First-principles data

| Crystal | Symmetry | Method | Remark | Highest-frequency Γ mode without LO–TO splitting [cm⁻¹] |
|---|---|---|---|---|
| MgFe2 | P63/mmc | PET-OMat-S (machine-learned potential) | without LO-TO splitting | 299 |
| Ni3CoFe3 | R3m, rhombohedral | MEAM (force field) | without LO-TO splitting | 280 |
| AuY5Te4 | I4/m, tetragonal | PET-OMAD-S (machine-learned potential) | without LO-TO splitting | 183 |
| Cu2NiCo3 | P-6m2, hexagonal | EAM (force field) | without LO-TO splitting | 304 |
| Ni2PdFe2 | P4/mbm, tetragonal | EAM (force field) | without LO-TO splitting | 364 |
| CuRu4Ti5 | P4/m, tetragonal | PET-MAD-S 1.6 (machine-learned potential) | without LO-TO splitting | 294 |
| Ga2In2Ca | I4/mmm, tetragonal | PBEsol | without LO-TO splitting | 248 |
| Co3Mn | P-6m2, hexagonal | MEAM (force field) | without LO-TO splitting | 265 |